{"compound": "AlGa12Y3", "space_group": "P4/mmm, tetragonal", "method": "r2SCAN meta-GGA", "density of states at the Fermi level [per eV per atom]": 0.33}
{"compound": "La3O7Sb", "space_group": "Cmcm, orthorhombic", "method": "r2SCAN meta-GGA", "effective mass of electrons [mₑ]": 0.65}